When O vacancy near the amorphous Al$_2$O$_3$/amorphous InGa$_3$Zn$_2$O$_8$ interface (at a depth of 2.6 Å in amorphous InGa$_3$Zn$_2$O$_8$ from interface 1, with 1 Ga and 2 Zn nearest neighbors) is calculated with HISS (remark: one site in one model; the glass itself may hold the carrier; includes a wider rearrangement of the stack; not converged with the cell's size; a lower structure may be missing; the same calculation in HSE06 missed its lab check), the (+2/0) charge transition level above the VBM of amorphous InGa$_3$Zn$_2$O$_8$ is 3.20 eV. When V_O with added S near the a-HfO$_2$/a-InGa$_3$Zn$_2$O$_8$ interface (0.2 Å deep in a-HfO$_2$, measured from interface 1) is calculated with HISS (remark: one site in one model; a metastable level in HSE06; includes a wider rearrangement of the stack; its depth differs with its charge; the same calculation in HSE06 missed its lab check), the (+3/+2) charge transition level above the VBM of amorphous InGa$_3$Zn$_2$O$_8$ is 2.37 eV.